First-principles data

We ran PBEsol on orthorhombic NbMo₅(010) (Cmmm, #65) (13.3-Å-thick slab) and found that its work function is 4.6 eV. We ran PBE on monoclinic Na₂Au₂PbGe(010) (Cm, #8) (4.6-Å-thick slab) and found that its work function is 3.4 eV. As measured, Cu (Fm-3m) has a work function of 4.5 eV (photoelectric). We ran PBE on hcp Cu(101̄1) (3.9-Å-thick slab) and found that its work function is 4.7 eV. When monoclinic PtNiGeSi(010) (P2₁/m, #11) (3.6-Å-thick slab) is calculated with PBE, the work function is 4.5 eV. When cubic VCoSi(110) (F4̄3m, #216) (7.7-Å-thick slab) is calculated with PBE, the work function is 4.4 eV. We ran PBEsol on rhombohedral ZrNbC₂(112̄0) (R3̄m, #166) (9.6-Å-thick slab) and found that its work function is 3.6 eV. When the (010) surface of TiVSi2 (Cmmm) (8.4 Å film) is calculated with PBEsol, the work function is 4.0 eV. When rhombohedral CoNi(112̄0) (R3̄m, #166) (7.3-Å-thick slab) is calculated with r2SCAN+rVV10, the work function is 4.4 eV. We ran AM05 on monoclinic GeSiAs₂O(010) (Cc, #9) (9.5-Å-thick slab) and found that its work function is 5.0 eV. Measurements on Pd (Fm-3m) find a work function of 5.12 eV (given as chemical potential of solid metal). When hcp Pd(101̄0) (9.6-Å-thick slab) is calculated with revPBE, the work function is 5.0 eV. We ran PBEsol on L12 MnPt₃(111) (Pm3̄m, #221) (9.1-Å-thick slab) and found that its work function is 5.3 eV. When the (100) surface of NbW (Cmmm) (4.8 Å film) is calculated with PBEsol, the work function is 3.8 eV. We ran r2SCAN on a (100) thin film of VO₂ (approximately 11 Å thick, with Se on the outermost O sites) (remark: doubtful) and found that its work function is 5.2 eV. When the (111) surface of CuAl3 (Pm-3m) (6.8 Å film) is calculated with PBE, the work function is 4.1 eV. When orthorhombic ordered W₀.₇₅Mo₀.₂₅Si₂(010) (Immm, #71) (3.9-Å-thick slab) is calculated with r2SCAN, the work function is 4.6 eV. When Br substituting for Te (6-fold site) in a sheet of Sb2Te3 (8.33% Br) is calculated with PBE, the work function is 4.1 eV.